Calculated properties

At the PBE0-D3(BJ)//ωB97X-D3(BJ) level, dissociative electron ionisation of an isolated Sb(SiH3)2 molecule into Sb(SiH3)⁺, neutral SiH3 and 2 outgoing electrons (remark: not checked against measurements) shows a thermochemical threshold energy at 0 K of 10.65 eV. According to B2GP-PLYP-D3(BJ)//ωB97X-D3(BJ), dissociative electron attachment to gas-phase AlCl(NiPr2) forming NiPr2⁻ and AlCl (remark: not checked against measurements) has a thermochemical threshold energy at 0 K of 1.17 eV. According to r2SCAN-D4//ωB97X-D3(BJ), the gas-phase dissociative ionization e⁻ + SH(NMe2) → S(NMe2) + H⁺ + 2 e⁻ (remark: not checked against measurements) has a thermochemical threshold energy at 0 K of 16.37 eV. According to r2SCAN-D4//ωB97X-D3(BJ), the gas-phase dissociative ionization e⁻ + SiFCl2I → SiFClI + Cl⁺ + 2 e⁻ (remark: not checked against measurements) has a thermochemical threshold energy at 0 K of 17.56 eV. At the ωB97M-V//ωB97X-D3(BJ) level, the gas-phase DEA reaction SO2F2 + e⁻ → SOF2⁻ + O (remark: not checked against measurements) shows a thermochemical threshold energy at 0 K of 2.98 eV. At the ωB97M-V//ωB97X-D3(BJ) level, the polar dissociation of an isolated SiH2ClI molecule to SiHClI⁺ and H⁻ by electron impact (remark: not checked against measurements) shows a thermochemical threshold energy at 0 K of 10.53 eV. According to PBE0-D3(BJ)//ωB97X-D3(BJ), the gas-phase dissociative ionization e⁻ + InMe2(SiH3) → InMe2 + SiH3⁺ + 2 e⁻ (remark: not checked against measurements) has a thermochemical threshold energy at 0 K of 10.82 eV. According to PBE0-D3(BJ)//ωB97X-D3(BJ), the gas-phase dissociative ionization e⁻ + ReO3(OMe) → ReO3⁺ + OCH3 + 2 e⁻ (remark: not checked against measurements) has a thermochemical threshold energy at 0 K of 14.71 eV. According to B2GP-PLYP-D3(BJ)//ωB97X-D3(BJ), the gas-phase dissociative electron attachment e⁻ + SiMe(OMe) → SiMe + OCH3⁻ (remark: not checked against measurements) has a thermochemical threshold energy at 0 K of 3.22 eV. According to r2SCAN-D4//ωB97X-D3(BJ), the polar dissociation of an isolated VF4 molecule to VF3⁺ and F⁻ by electron impact (remark: not checked against measurements; a structure keeps a stray imaginary mode) has a thermochemical threshold energy at 0 K of 11.41 eV. According to r2SCAN-D4//ωB97X-D3(BJ), the gas-phase ion-pair formation e⁻ + SnH2(vinyl) → SnH(vinyl)⁺ (rearranged) + H⁻ + e⁻ (remark: not checked against measurements) has a thermochemical threshold energy at 0 K of 7.85 eV. According to ωB97M-V//ωB97X-D3(BJ), the gas-phase dissociative ionization e⁻ + B(NH2)2 → B(NH2)⁺ + NH2 + 2 e⁻ (remark: not checked against measurements) has a thermochemical threshold energy at 0 K of 12.85 eV.